RPBE ΔSCF on r2SCAN+rVV10 geometries gives a surface Mo atom (bonded to H, O and 10 Mo, and to Ge of the adsorbate; 1.1 Å below the adsorbate-free surface's top heavy atom; one of 2 alike) beside reacted GeH4 (split into GeH3 (on Mo) and H (on Mo)) on O-covered Mo(110) (0.50 ML, threefold sites, 2×1) (adsorbate coverage of 0.89 per nm²) (remark: its lab check passed, but had no case like this; other products may be lower) a Mo 3d5/2 core-electron binding energy (CEBE) from E<sub>F</sub> on a scale anchored to one measured line of 228.00 eV and a Mo 3d5/2 CLS relative to the substrate component of 0.10 eV.

r2SCAN ΔSCF on r2SCAN+rVV10 geometries predicts that a Mo atom (in Cl2Mo; bonded to 2 Cl, and to 4 Ru of the surface) of the adsorbed product of the step MoCl3* → MoCl2* + Cl* (earlier: MoCl5 dissociates at its bond to Cl, then the fragment gives Cl to the face) on bare (0001)-oriented ruthenium surface (adsorbate coverage of 0.99 per nm²) (remark: its lab check passed, but had no case like this; its calibration, in a metal, may not carry over; the product may have lower forms; less sure for a transition metal in a compound) has a Mo 3d5/2 core-electron binding energy (CEBE) from E<sub>F</sub> on a scale anchored to one measured line of 228.10 eV.